compound & space group & case & functional & remark & ionization potential [eV] \\
\hline
NbS$_{2}$Cl$_{2}$ & No. 12 & isolated sheet, 2 layers & HSE06@PBE & - & 5.86 \\
molybdenum disulfide (MoS$_{2}$) & - & Sb substituting for S in a sheet, 4.17% Sb & HSE03 & doubtful: the k-mesh, or the interpolation on it, may be too coarse & 5.76 \\